Computed values

* Ge-I, C–vacancy pair (C_Ge–V_Ge), at the measured lattice, charge -1, spin 1/2, about Cs symmetry, nucleus: Ge with 4 Ge at 2.44 to 2.48 Å, 3.55 Å from the atom with the most spin, mean of 2 alike: DD-PBE0 on HSE06 geometries (remark: sensitive to the k-mesh; rough, as it's sensitive to the k-mesh; the isotropic part lacks core polarization) isotropic hyperfine coupling A_iso of the ⁷³Ge nucleus -12.0 MHz, uniaxial part (A∥ − A_iso)/2 of the Ge-73 hyperfine tensor -2.60 MHz
* monoclinic ZrO2, Ge-F pair (Ge_Zr–F_i), charge 0, spin 1/2, about C1 symmetry, nucleus: Ge with 4 O at 1.80 to 1.83 Å, part of the defect, 3.57 Å from the atom with the most spin: r2SCAN on HSE06 geometries (remark: a lower, rearranged state exists; the isotropic part lacks core polarization) isotropic hyperfine coupling A_iso of the ⁷³Ge nucleus 0.16 MHz, uniaxial part (A∥ − A_iso)/2 of the Ge-73 hyperfine tensor -0.04 MHz
* zincblende SiGe, W at an interstitial site (W_i), an ordered alloy, charge +1, spin 1/2, about C3v symmetry, nucleus: Ge with 4 Si at 2.40 to 2.52 Å and 1 W at 2.79 Å, 2.79 Å from the atom with the most spin, mean of 3 alike: r2SCAN on HSE06 geometries (remark: sensitive to the k-mesh; the isotropic part lacks core polarization) isotropic hyperfine coupling A_iso of the ⁷³Ge nucleus -3.91 MHz, uniaxial part (A∥ − A_iso)/2 of the Ge-73 hyperfine tensor -3.87 MHz
* hexagonal GeO2, Al-N pair (Al_Ge–N_O), charge +1, spin 1/2, about C1 symmetry, nucleus: Ge with 4 O at 1.72 to 1.88 Å, 2.92 Å from the atom with the most spin: HSE (remark: the isotropic part lacks core polarization) isotropic hyperfine coupling A_iso of the ⁷³Ge nucleus 4.80 MHz, uniaxial part (A∥ − A_iso)/2 of the Ge-73 hyperfine tensor -0.25 MHz
* α-Al2O3, Ca-Ge pair (Ca_Al–Ge_Al), charge +1, spin 1/2, about C1 symmetry, nucleus: Ge with 6 O at 1.88 to 1.92 Å, part of the defect, 5.3 Å from the atom with the most spin: PBEsol on HSE06 geometries (remark: the isotropic part lacks core polarization) isotropic hyperfine coupling A_iso of the ⁷³Ge nucleus 0.33 MHz, uniaxial part (A∥ − A_iso)/2 of the Ge-73 hyperfine tensor -0.02 MHz
* wurtzite AlN, Ge-Ti pair (Ge_Al–Ti_Al), charge -1, spin 1/2, about Cs symmetry, nucleus: Ge with 3 N at 1.96 to 1.98 Å and 1 Ti at 2.62 Å, part of the defect, 2.62 Å from the atom with the most spin: r2SCAN on HSE06 geometries (remark: the isotropic part lacks core polarization) isotropic hyperfine coupling A_iso of the ⁷³Ge nucleus 59.8 MHz, uniaxial part (A∥ − A_iso)/2 of the Ge-73 hyperfine tensor 1.72 MHz
* wurtzite GaN, Ge-N pair (Ge_Ga–N_i), charge +1, spin 1/2, about C1 symmetry, nucleus: Ge with 4 N at 1.80 to 1.88 Å, part of the defect, 2.66 Å from the atom with the most spin: r2SCAN on HSE06 geometries (remark: the isotropic part lacks core polarization) isotropic hyperfine coupling A_iso of the ⁷³Ge nucleus -22.8 MHz, uniaxial part (A∥ − A_iso)/2 of the Ge-73 hyperfine tensor -2.61 MHz
* C (Fd-3m), Ge on C's site next to N on C's site, charge 0, spin 1/2, about Cs symmetry, nucleus: Ge with 1 N at 1.73 Å and 3 C at 1.77 to 1.79 Å, part of the defect, 2.69 Å from the atom with the most spin: HSE (remark: the isotropic part lacks core polarization) isotropic hyperfine coupling A_iso of the ⁷³Ge nucleus 0.94 MHz, uniaxial part (A∥ − A_iso)/2 of the Ge-73 hyperfine tensor 0.25 MHz
* B1 MgO, Ge substituting for Mg (Ge_Mg), charge +1, spin 1/2, about Oh symmetry, nucleus: Ge with 6 O at 2.07 to 2.11 Å, part of the defect and with the most spin: PBEsol on HSE06 geometries (remark: this charge is never the stable one; the isotropic part lacks core polarization) isotropic hyperfine coupling A_iso of the ⁷³Ge nucleus -1317 MHz, uniaxial part (A∥ − A_iso)/2 of the Ge-73 hyperfine tensor 0.00 MHz